Computed values

crystal	space group	system	functional	remark	result
Hf1 O4 Zr1	Pc, monoclinic	point defect S_O, on the O site with 2 Hf + 1 Zr neighbours at a mean 2.11 Å, net spin 0 μB at charge +4 and 1 μB at charge +3, in a metastable form at charge +4	DD-r2SCAN	it has rearranged away from the named sites; one charge is never the lowest (negative U); such values missed their lab check	reorganisation energy λ for q = +4, starting at the q = +3 equilibrium geometry 2.24 eV; Huang-Rhys parameter for charge state +4, from the relaxed geometry of charge state +3 44; effective vibrational quantum ħΩ at charge +4 along the generalized coordinate Q between charge states +4 and +3 48 meV; reorganisation energy λ for q = +3, starting at the q = +4 equilibrium geometry 1.86 eV; Huang-Rhys parameter for charge state +3, from the relaxed geometry of charge state +4 54; effective vibrational quantum ħΩ at charge +3 along the generalized coordinate Q between charge states +4 and +3 31 meV
alpha-Al2O3	R-3c	Mo on Al's site, net spin 3 μB at charge 0 and 2 μB at charge -1	DD-r2SCAN	such values missed their lab check	reorganisation energy λ for q = 0, starting at the q = -1 equilibrium geometry 1.28 eV; Huang-Rhys parameter for charge state 0, from the relaxed geometry of charge state -1 17; effective vibrational quantum ħΩ at charge 0 along the generalized coordinate Q between charge states 0 and -1 69 meV; reorganisation energy λ for q = -1, starting at the q = 0 equilibrium geometry 1.14 eV; Huang-Rhys parameter for charge state -1, from the relaxed geometry of charge state 0 15; effective vibrational quantum ħΩ at charge -1 along the generalized coordinate Q between charge states 0 and -1 66 meV
α-quartz SiO2	P3_221, trigonal	C_Si-H_i associate, net spin 0 μB at charge +1 and 1 μB at charge 0, in a metastable form at charge 0	DD-r2SCAN	one charge is never the lowest (negative U); such values missed their lab check	reorganisation energy λ for q = +1, starting at the q = 0 equilibrium geometry 2.98 eV; reorganisation energy λ for q = 0, starting at the q = +1 equilibrium geometry 2.21 eV
wurtzite AlN	-	point defect C_Al, net spin 0 μB at charge -1 and 1 μB at charge -2, in a metastable form at charge -1	DD-r2SCAN	it has rearranged away from the named sites; one charge is never the lowest (negative U); such values missed their lab check	reorganisation energy λ for q = -1, starting at the q = -2 equilibrium geometry 1.60 eV
monoclinic HfO2	P2_1/c, monoclinic	V_O-H_i associate, on the O site with 4 Hf neighbours at a mean 2.20 Å, net spin 0 μB at charge -1 and 1 μB at charge -2	HISS	such values missed their lab check	reorganisation energy λ for q = -1, starting at the q = -2 equilibrium geometry 0.85 eV; Huang-Rhys parameter for charge state -1, from the relaxed geometry of charge state -2 22; effective vibrational quantum ħΩ at charge -1 along the generalized coordinate Q between charge states -1 and -2 30 meV; reorganisation energy λ for q = -2, starting at the q = -1 equilibrium geometry 0.76 eV; Huang-Rhys parameter for charge state -2, from the relaxed geometry of charge state -1 20; effective vibrational quantum ħΩ at charge -2 along the generalized coordinate Q between charge states -1 and -2 29 meV